Simulation summary

| formula | case | method | remark | Huang Rhys factor (charge +1, from the geometry of charge 0) |
|---|---|---|---|---|
| alpha-quartz silica | Ge substitutional on Si paired with a C substitutional on Si (Ge_{Si}–C_{Si}), net magnetization 1 μB (q = +1), 0 μB (q = 0) | r2SCAN | one vibration describes it poorly; from an extrapolated curve; such values missed their lab check | 49 |